Computed values

Within r²SCAN+D3(BJ), In3Te4 (space group R-3m, #166) (uniaxial [1-100] strain of -0.75%) is found to have a mean transverse strain of 0.250 %. ordered SnS0.2Se0.6Te0.2 (space group R3m, #160) (uniaxial [0001] strain of +0.75%) was studied in DFT-r2SCAN, where its mean transverse strain equals -0.207 %. NbIrCo (space group P6_3/mmc, #194) (uniaxial [11-20] strain of +2.4%) was studied in DFT-r2SCAN, where its mean transverse strain equals -0.666 %. Within DFT-r2SCAN, AgCuSc2Se4 (space group I-42m, #121) (uniaxial [001] strain of +1.5%) is found to have a mean transverse strain of -0.582 %. 1T-hafnium diselenide (space group P-3m1, #164) (uniaxial [0001] strain of -2%) was studied in r²SCAN+D3(BJ), where its mean transverse strain equals 0.129 %. Zr5Ru3 (space group P4/mmm, #123) (uniaxial [110] strain of -1.5%) was studied in DFT-r2SCAN, where its mean transverse strain equals 0.544 %. Within DFT-r2SCAN, BaMg5P4 (space group P-3m1) (+0.75% uniaxial strain along [1-100]) is found to have a mean transverse strain of -0.229 %. Within DFT-r2SCAN, zinc aluminum selenide (ZnAl2Se4) (space group P-42m, #111) (uniaxial [110] strain of +1.5%) is found to have a mean transverse strain of -0.342 %.